Simulation summary

crystal & space group & system & functional & remark & result & lab value \\
\hline
Ag6GeCrS8 & Pm & +2% biaxial strain in the (010) plane, other dimensions held & DFT (PBEsol) & - & strain energy Es 7.727 meV per atom; average in-plane normal stress (+ tensile, − compressive) 2.795 GPa & - \\
NiCoRuSi6 & I4mm & at 4.5 GPa & PET-OMat-S (machine-learned potential) & - & volume 13.4 Å³/atom & - \\
SnSi3C2Ge2 & P3m1 & - & r2SCAN meta-GGA & doubtful: it includes the strain energy of another functional's geometry & heat of formation 0.20 eV per atom & - \\
rock salt ScP & Fm-3m & - & LDA+SOC & - & density of states within about 0.2 eV of the Fermi energy 0.131 states/eV per atom & - \\
SnCdCu2O4 & I4mm & - & r2SCAN meta-GGA & - & density of states within about 0.2 eV of the Fermi energy 0.379 states/eV per atom & - \\
tetragonal TiBaO3 & P4mm & - & B3LYP & - & calculated minimum direct band gap 3.914 eV & smallest direct gap = 3.13 eV (tetragonal, single crystal, 298 K, from k^2 extrapolation, optical absorption edge) \\
YAlO3 & R-3c & - & DFT (PBEsol) & - & lattice parameter along the a axis 5.257 Å; cell length c 12.60 Å; crystal density 5.417 g/cm3; mean distance to the closest neighbouring atom 1.956 Å; shortest Y–X distance (X in the first shell) 2.230 Å; longest Y–X distance (X = first-shell neighbor) 2.230 Å & YAlO3 (orthorhombic, Pnma): density = 5.35 g/cm³ (single crystal, undoped) \\
Zr2WHfSi4 & Pm & on the lattice of HfWTi2Si4 & LAK & - & calculated Eg 0.00 eV & - \\
InAl2Ga3Sb6 & Cm & +0.8% uniaxial strain along [100] & PET-OMat-S (machine-learned potential) & - & volume 25.0 Å³/atom & - \\
GaCuO2 & R3m & - & PBE+D3(BJ) & - & density of states within about 0.2 eV of the Fermi energy 0.345 states/eV per atom; Fermi-surface average of vF 1.853 10⁵ m/s & - \\
Sn3CO8 & Cmmm & - & DFT (PBE) & doubtful: it includes the strain energy of another functional's geometry & heat of formation -0.85 eV per atom & - \\
ordered W0.5Mo0.5S2 & P-6m2 & - & MS2 & doubtful: it includes the strain energy of another functional's geometry & heat of formation -0.86 eV per atom & - \\
La2RuAlO6 & P4/mmm & - & DFT (PBE) & doubtful: it includes the strain energy of another functional's geometry & heat of formation -2.68 eV per atom & - \\
ordered MoSe1.5Te0.5 & P3m1 & - & PBE+D3(BJ) & - & volume 20.8 Å³/atom & - \\
InB3N2P2 & P-6m2 & - & rev-vdW-DF2 & - & volume 15.1 Å³/atom & - \\
Ti3CrMo2N6 & P-6 & +1.5% biaxial strain in the (0001) plane & DFT (PBEsol) & - & perpendicular strain ε⊥ along the (0001) normal -0.662 % & - \\